Computed values

trigonal Cu₂LaScSn₂ in P-3m1
functional: r2SCAN
average net Bader charge per La atom: 1.46 e
average net Bader charge per Sc atom: 1.52 e
average net Bader charge per Cu atom: -0.55 e
average net Bader charge per Sn atom: -0.95 e

BaTa8O14 in Pbam
functional: r2SCAN
average net Bader charge per Ba atom: 1.63 e
average net Bader charge per Ta atom: 2.08 e
average net Bader charge per O atom: -1.31 e